Crystal & Space group & Case & Theory & Remark & Result \\
\hline
wurtzite GaN & - & (B_Ga–As_N) defect complex, overall spin moment 0 μB when the defect charge is +2, 1 μB when it is +1 & HSE06 hybrid DFT & - & ΔQ (+2/+1) 4.77 amu^½ Å; maximum displacement of any atom between the q = +2 and q = +1 geometries 0.60 Å \\
c-Si & - & (Feᵢ–Ge_Si) defect complex, overall spin moment 3 μB when the defect charge is +1, 2 μB when it is 0 & DD-r2SCAN & the pair isn't bound at some charges & ΔQ (+1/0) 1.10 amu^½ Å; maximum displacement of any atom between the q = +1 and q = 0 geometries 0.10 Å \\
2H-AlN & - & point defect Co_Al, overall spin moment 3 μB when the defect charge is -1, 2 μB when it is -2 & HSE06 hybrid DFT & - & ΔQ (-1/-2) 1.03 amu^½ Å; maximum displacement of any atom between the q = -1 and q = -2 geometries 0.13 Å \\
α-Al₂O₃ & - & point defect In_Al, overall spin moment 1 μB when the defect charge is +1, 0 μB when it is 0 & HSE06 hybrid DFT & - & ΔQ (+1/0) 1.48 amu^½ Å; maximum displacement of any atom between the q = +1 and q = 0 geometries 0.17 Å \\
monoclinic HfO2 & P21/c & Ta on Hf's site next to interstitial H, net spin 0 μB at charge +2 and 1 μB at charge +1, in a metastable form at charge +1 & r2SCAN meta-GGA & one charge is never the lowest (negative U); the pair isn't bound at some charges & ΔQ (+2/+1) 1.40 amu^½ Å; maximum displacement of any atom between the q = +2 and q = +1 geometries 0.17 Å \\
β-SiC & - & point defect Au_Si, overall spin moment 1 μB when the defect charge is +2, 2 μB when it is +1 & HISS & - & ΔQ (+2/+1) 0.80 amu^½ Å; maximum displacement of any atom between the q = +2 and q = +1 geometries 0.05 Å \\
anatase (TiO₂) & - & point defect Fe_Ti, overall spin moment 5 μB when the defect charge is -1, 4 μB when it is -2 & DD-r2SCAN & - & ΔQ (-1/-2) 0.86 amu^½ Å; maximum displacement of any atom between the q = -1 and q = -2 geometries 0.06 Å \\